{"formula": "Ir-on-Ir(111) thermal ALD (Ir(hfac)(CO)2 → O2 → CH3OH)", "case": "doses: 10 Pa for 2 s then 100 Pa for 10 s then 100 Pa for 10 s, with 5 s purges, hfac: hexafluoroacetylacetonate", "xc": "a mean-field microkinetic model on optB88-vdW//rev-vdW-DF2 (worse than guessing on published processes)", "remark": "this model missed its lab check; the model has no sink for the precursor's carbon, so any that stays limits growth; etching; that may be false, as this functional puts deposition too far uphill; the outcome rests on a by-product's vapour pressure, which is very unsure; etching may be this functional's error", "net GPC (Ir, 400 °C) [atoms/nm²]": -0.22}